When AuPt3 (Pmmm) is calculated with PBEsol, the formation energy is 0.05 eV atom⁻¹.